First-principles data

Al(C2H5)3 adsorbed on Al-terminated θ-CuAl2(001) precovered with 1.1 dmap per nm², 1.83 nm² cell, dmap: 1-dimethylamino-2-propoxide
functional: rev-vdW-DF2
remark: it may split as it lands
shortest bond from adsorbate Al to surface Al: 2.63 Å
shortest bond from adsorbate C to surface Al: 2.18 Å
longest Al-C bond length within the adsorbate: 2.31 Å
longest C-C bond length within the adsorbate: 1.54 Å

Al(N(CH3)2)2I adsorbed on the Al/Sc-terminated Al3Sc(111) surface
functional: rev-vdW-DF2
remark: some starts fell apart, so it may be short-lived
shortest bond from adsorbate Al to surface Al: 2.71 Å
shortest bond from adsorbate Al to surface Sc: 2.94 Å
shortest bond from adsorbate N to surface Sc: 2.39 Å
shortest bond from adsorbate N to surface Al: 2.11 Å
longest Al-N bond length within the adsorbate: 1.94 Å
C-N bond length within the adsorbate: 1.48 Å